DFT results

Zr2PdGe2 (zirconium palladium germanide) (space group P4/mbm) was studied in HSE (remark: doubtful: it includes the strain energy of another functional's geometry), where its formation energy per atom equals -0.92 eV/atom. Within SOGGA, the neutral point defect Y_Au (next to 3 Au, 5 Ga and 2 Y) in Y-Au-Ga compound YAu3Ga2 (space group P-1) (24-atom supercell) is found to have an electronic density of states near the Fermi level (within about 0.4 eV) of 0.400 states/eV per atom. Within r²SCAN, TaTi5C4Si2 (space group P-3m1) is found to have an electronic density of states near the Fermi level (within about 0.4 eV) of 0.308 states/eV per atom. The (100) surface of CdHg2Se2Te (space group Cmc21) (19.8 Å film) was studied in GGA-PBEsol, where its ionisation energy equals 5.22 eV. Within HSE, the point defect In_Pt (next to 3 Se and 3 Te) in a sheet of Pt3Se4Te2 (1/9 substitution) (remark: doubtful) is found to have an E_vac − E_F of 4.98 eV. Within r²SCAN+rVV10, the point defect Ge_Si in ZrPd2Si2 (zirconium palladium silicide) (space group I4/mmm) (1/10 substitution) is found to have an electronic density of states near the Fermi level (within about 0.4 eV) of 0.480 states/eV per atom. The (11-20) surface plane of GaAlAsSb (space group R3m) (d_slab = 8.4 Å) was studied in r²SCAN+D4, where its surface energy γ equals 0.71 J m⁻². The (101) surface of ScCr2Ga4 (space group I4/mmm) (3.9 Å film) was studied in r²SCAN+rVV10 (remark: doubtful: the cell's symmetry or starting geometry may have kept it from a lower structure), where its electronic density of states near the Fermi level (within about 0.2 eV) equals 0.455 states/eV per atom, its spin polarization near the Fermi level equals -4.02 % and its largest local spin magnetic moment μ_spin equals 0.449 Bohr magnetons. MgZn5Ge3O12 (space group P1) was studied in PBEsol+D3(BJ) (remark: doubtful: it includes the strain energy of another functional's geometry), where its energy of mixing ΔE_mix (reference states: Zn2GeO4 and Mg2GeO4, both in space group R-3) equals -1.560 meV atom⁻¹. S substituting for P (next to 2 Cu and 2 Si) in CuSi2P3 (space group Cm) (1 in 15) was studied in HSE, where its calculated largest gap near E_F equals 0.442 eV and its calculated gap between the highest occupied and lowest unoccupied levels equals 0.000 eV. The (010) surface plane of Ti-Ru-Al compound TiRu6Al5 (space group Cmmm) (d_slab = 6.3 Å) was studied in HISS (remark: doubtful: it includes the strain energy of another functional's geometry), where its surface energy γ equals 2.48 J m⁻². Within MS-B86bl, the point defect S_B in Ni2B (nickel boride) (space group I4/mcm) (1/8 substitution) (remark: doubtful: it includes the strain energy of another functional's geometry) is found to have an energy of substitution of 1.67 eV. The neutral point defect Vac_Al (next to 8 Al, 2 Nb and 2 V) in Nb-V-Al compound NbVAl6 (space group P4/mmm) (32-atom supercell) was studied in r²SCAN+SOC, where its electronic density of states near the Fermi level (within about 0.4 eV) equals 0.411 states/eV per atom. The point defect Pb_Ga (site 4 of 4) in Ga4SeS3 (space group P-6m2) (1/24 substitution) was studied in HSE06+D3(BJ) (remark: doubtful), where its calculated largest gap near E_F equals 0.419 eV. Se substituting for N in TaMoN (space group P4/nmm) (6.25% Se) was studied in r²SCAN+SOC, where its electronic density of states near the Fermi level (within about 0.4 eV) equals 0.281 states/eV per atom. A (001) film of NaSbS2 (about 11 Å thick) was studied in optB88-vdW, where its E_vac − E_CBM equals 4.32 eV.